Compound & Symmetry & System & Functional & Remark & Result \\
\hline
BePbGe$_{2}$P$_{4}$ & I-4 & - & HSE06 & - & lowest optical phonon frequency at Γ (imaginary shown as negative) 54.36 1/cm \\
Tl$_{2}$LiIrCl$_{6}$ & I4/m & - & PET-MAD-S 1.6 (machine-learned potential) & - & lowest optical phonon frequency at Γ (imaginary shown as negative) 31.38 1/cm \\
Ca$_{2}$LaTaO$_{6}$ & R-3 & - & HSE06 & - & lowest optical phonon frequency at Γ (imaginary shown as negative) 122.3 1/cm \\
Li$_{2}$CdSiSe$_{4}$ & I-4 & -2.4% [100] uniaxial strain & vdW-DF-cx & - & lowest optical phonon frequency at Γ (imaginary shown as negative) 45.00 1/cm \\
Rh$_{3}$Ni & P-6m2 & - & PET-OMat-S (machine-learned potential) & not the ground state & lowest optical phonon frequency at Γ (imaginary shown as negative) 91.06 1/cm \\
TaMo$_{4}$ & I4/m & - & CHGNet 0.3.0 (machine-learned potential) & - & lowest optical phonon frequency at Γ (imaginary shown as negative) 53.83 1/cm \\
NbRh2 & Cmcm & on the lattice of WRh2 & PBEsol & - & lowest optical phonon frequency at Γ (imaginary shown as negative) 107.4 1/cm \\
ZnTeO4 & P2/c & +3.6% biaxial strain in the (010) plane & MACE-MPA-0 (machine-learned potential) & - & lowest optical phonon frequency at Γ (imaginary shown as negative) 86.42 1/cm \\
D022 NbPd$_{3}$ & - & -0.5% equibiaxial strain in (110) & PBEsol & - & lowest optical phonon frequency at Γ (imaginary shown as negative) 154.7 1/cm \\
ordered In$_{0.6}$Al$_{0.4}$P & I-4m2 & +2% equibiaxial strain in (001) & PBEsol & - & lowest optical phonon frequency at Γ (imaginary shown as negative) 57.22 1/cm \\
NbIr$_{2}$ & I4/mmm & - & HSE06 & doubtful: it relaxed to a cell whose proportions differ from the given one's by over 8% & lowest optical phonon frequency at Γ (imaginary shown as negative) 54.63 1/cm \\
Sc$_{2}$ZrTe$_{4}$ & Cmmm & - & PET-OMat-S (machine-learned potential) & - & lowest optical phonon frequency at Γ (imaginary shown as negative) 48.44 1/cm \\
Hg$_{2}$Cd$_{2}$Se$_{3}$Te & Pm & -1.5% equibiaxial strain in (100) & Stillinger-Weber (force field) & - & lowest optical phonon frequency at Γ (imaginary shown as negative) 51.09 1/cm \\
ScSb2Se2S2Br & C2/m & +2% uniaxial strain along [010] & rVV10 & - & lowest optical phonon frequency at Γ (imaginary shown as negative) 44.74 1/cm \\
ScAu$_{2}$Ga & Fm-3m & - & PBEsol & - & lowest optical phonon frequency at Γ (imaginary shown as negative) 72.71 1/cm \\
CaTi$_{2}$Pt$_{3}$ & P4/mmm & - & PBEsol & - & lowest optical phonon frequency at Γ (imaginary shown as negative) 50.16 1/cm \\
PdSe$_{2}$I$_{6}$ & P-1 & external pressure of 4 GPa & PET-MAD-S 1.6+D3(BJ) (machine-learned potential) & - & lowest optical phonon frequency at Γ (imaginary shown as negative) 33.99 1/cm \\
Ba2GeSe4 & Ama2 & -0.8% biaxial strain in the (001) plane & r2SCAN & - & lowest optical phonon frequency at Γ (imaginary shown as negative) 32.82 1/cm; average electronic part of the relative permittivity 5.302; static refractive index n(0) averaged over directions 2.303 \\
Cs$_{2}$KCo$_{3}$Se$_{6}$ & C2/m & +2.4% biaxial (100) strain at constant perpendicular cell length & MACE-MPA-0 (machine-learned potential) & - & lowest optical phonon frequency at Γ (imaginary shown as negative) 24.01 1/cm \\
Nb$_{4}$Li$_{3}$ & P6/mmm & - & HSE06 & - & lowest optical phonon frequency at Γ (imaginary shown as negative) -132.2 1/cm \\
Sc$_{2}$YAl$_{2}$N$_{5}$ & R3m & - & r2SCAN+D3(BJ) & - & lowest optical phonon frequency at Γ (imaginary shown as negative) 115.5 1/cm; average electronic part of the relative permittivity 8.149; static refractive index n(0) averaged over directions 2.855 \\
W$_{2}$TaAl$_{3}$ & Cmmm & - & PET-OMat-S (machine-learned potential) & - & lowest optical phonon frequency at Γ (imaginary shown as negative) 47.73 1/cm \\
Mg$_{2}$ZnCdTe$_{4}$ & Pm & +1.2% equibiaxial strain in (001) & PBEsol & - & lowest optical phonon frequency at Γ (imaginary shown as negative) 32.79 1/cm; average electronic part of the relative permittivity 7.017; static refractive index n(0) averaged over directions 2.649 \\
Sc$_{2}$GaN$_{3}$ & P3m1 & constrained to the In$_{2}$GaN$_{3}$ lattice & r2SCAN & - & lowest optical phonon frequency at Γ (imaginary shown as negative) 101.5 1/cm \\
ordered NbGa$_{0.5}$Al$_{1.5}$ & R-3m & - & PBEsol & - & lowest optical phonon frequency at Γ (imaginary shown as negative) 89.11 1/cm \\
BaSi$_{2}$ & P6/mmm & - & r2SCAN & - & lowest optical phonon frequency at Γ (imaginary shown as negative) -90.74 1/cm \\
In5As2Sb3 & R-3m & - & r2SCAN & - & lowest optical phonon frequency at Γ (imaginary shown as negative) 38.04 1/cm \\
Cr1 Ir1 Ru5 Ti1 & Amm2, no. 38 & under an applied pressure of 4 GPa & PBEsol & - & lowest optical phonon frequency at Γ (imaginary shown as negative) 112.7 1/cm \\
Ag2TeI6 & R-3 & - & PET-OMat-S+D3(BJ) (machine-learned potential) & - & lowest optical phonon frequency at Γ (imaginary shown as negative) 23.24 1/cm \\
MgCN$_{2}$ & R-3m & external pressure of 8 GPa & PBEsol & - & lowest optical phonon frequency at Γ (imaginary shown as negative) 283.9 1/cm \\
SrYAgSe3 & Cmcm & - & r2SCAN & - & lowest optical phonon frequency at Γ (imaginary shown as negative) 40.81 1/cm \\
ScSnSbTe$_{4}$ & R3m & +2% [0001] uniaxial strain & rVV10 & - & lowest optical phonon frequency at Γ (imaginary shown as negative) 29.64 1/cm \\